r2SCAN run on LaMnAuGe2 (I-4m2) finished: interband part of Im ε(ω) at a photon energy of 0.5 eV = 18, interband part of Im ε(ω) at a photon energy of 0.75 eV = 33, interband part of Im ε(ω) at a photon energy of 1 eV = 28, interband part of Im ε(ω) at a photon energy of 1.25 eV = 22, interband part of Im ε(ω) at a photon energy of 1.5 eV = 16, interband part of Im ε(ω) at a photon energy of 2 eV = 17
r2SCAN run on CsNi(CN)2Cl (I4/mmm) finished: shear modulus G = 15.9 GPa, Young's modulus of elasticity = 41.4 GPa, Poisson's ratio = 0.31, volumetric mass density = 3.32 g/cc, bulk modulus = 25.7 GPa, universal anisotropy index A^U = 6.0
r²SCAN+U run on monoclinic Co1 Cr3 Na4 O8 (C2/m, monoclinic) finished: Co–O nearest-neighbor distance = 1.97 Å, Cr–O nearest-neighbor distance = 2.01 Å, Na–O nearest-neighbor distance = 2.32 Å
r2SCAN run on Mg4PdAu5 (C2/m) finished: EFG tensor eigenvalue V_zz for Pd = -6.48 ×10²¹ V/m², electric field gradient asymmetry η at the palladium nucleus = 0.84, size of the Pd NMR quadrupolar coupling C_Q = 103 MHz, maximum palladium nuclear quadrupole resonance (NQR) frequency = 28.1 MHz
r²SCAN+rVV10 run on C16H14OS (Pc) finished: EFG tensor eigenvalue V_zz for O = 17.4 ×10²¹ V/m², electric field gradient asymmetry η at the oxygen nucleus = 0.75, size of the O NMR quadrupolar coupling C_Q = 10.7 MHz, maximum oxygen nuclear quadrupole resonance (NQR) frequency = 2.96 MHz, EFG tensor eigenvalue V_zz for S = 17.5 ×10²¹ V/m², electric field gradient asymmetry η at the sulfur nucleus = 0.79
r2SCAN run on cubic Bi1 F6 Fr2 K1 (Fm-3m, cubic) finished: convex hull distance ΔE_hull = 0.0 meV/atom, volumetric mass density = 5.97 g/cc, spin-orbit-corrected formation energy per atom = -2.772 eV atom⁻¹
r2SCAN run on Zr2Ag (P4/nmm) finished: plasma frequency = 4.15 eV, square root of the mean-square Fermi velocity = 3.66 ×10⁵ m/s, interconnect figure of merit ρλ = 11.3 ×10⁻¹⁶ Ω m², ω_p,min = 3.35 eV, highest plasma frequency ω_p in any direction = 4.50 eV, ρλ along the most favorable axis = 9.54 ×10⁻¹⁶ Ω m²
r2SCAN run on Y6GeAs2Se3 (C2/m) finished: volume per atom = 25 Å3/atom
r²SCAN+rVV10 run on rhombohedral Rb4 Te8 U1 Y3 (R-3m, rhombohedral) finished: in-plane electron effective mass m*_ab = 0.44 mₑ, electron mass parallel to the c-axis = 0.74 mₑ
r2SCAN run on Zr11Pt4Zn9 (Cmmm) finished: plasma frequency = 2.52 eV, square root of the mean-square Fermi velocity = 2.95 ×10⁵ m/s, interconnect figure of merit ρλ = 25.7 ×10⁻¹⁶ Ω m², ω_p,min = 1.56 eV, highest plasma frequency ω_p in any direction = 3.65 eV, ρλ along the most favorable axis = 14.1 ×10⁻¹⁶ Ω m²
r²SCAN+rVV10 run on monoclinic Cl1 O4 Ru1 Tl1 (C2/m, monoclinic) finished: in-plane electron mass = 4.8 mₑ, conduction-band density-of-states effective mass = 4.1 mₑ, CB effective density of states at room temperature = 2.1e+20 per cm³, energy separation to the next conduction band = 0.10 eV, hole effective mass = 2.9 mₑ, intralayer hole effective mass = 3.1 mₑ
r²SCAN+rVV10 run on monoclinic Ac1 Cl6 Li1 Tl2 (P2_1/c, monoclinic) finished: average Bader charge of Li = 0.92 e, average Bader charge of Tl = 0.75 e, average Bader charge of Ac = 2.24 e, average Bader charge of Cl = -0.78 e
r2SCAN run on tetragonal Cu1 Mn1 Se4 Zn2 (I-42m, tetragonal) finished: μ_0M_s = 0.26 T, spin polarization at E_F = 100 %
r2SCAN run on tetragonal Al1 Fe4 Ti5 (P4/mmm, tetragonal) finished: average Bader charge of Ti = 1.16 e, average Bader charge of Fe = -1.26 e, average Bader charge of Al = -0.77 e
r²SCAN+rVV10 run on elpasolite Cs2LiEuCl6 finished: convex hull distance ΔE_hull = 0.0 meV/atom, atomisation energy per atom = 3.72 eV atom⁻¹, volumetric mass density = 3.70 g/cc
r2SCAN run on Chevrel phase ErMo6S8 (remark: 4f levels left out) finished: calculated electronic band gap = 0.0 eV; vs experimental value: band gap = 0 eV (Chevrel, a metal, no gap)